Q: What does transition-state theory on optB88-vdW//r2SCAN+rVV10 (no better than guessing on published processes) give for the initial uptake of tetrakis(dimethylamido)molybdenum after the inhibitor acetic acid (100 Pa; a layer with a one-molecule gap in each cell wherever it stays) on bare Mo(110) against amorphous Si3N4 having 4.3 NH2 and 4.3 NH sites per nm² (precursor pressure of 10 Pa) (remark: r2SCAN+rVV10 missed its lab check on sticking probabilities; first steps on ideal surfaces, not a film's selectivity; one patch of a glass that a learned potential made; the reference surface relaxed to a lower form; the slab has a lower form; this approach missed its lab check on selectivity; uptake on Si3N4 may be too low)?
A: The log10 uptake rate on Mo(110) minus log10 uptake rate on Si3N4 at 150 °C is 17.4.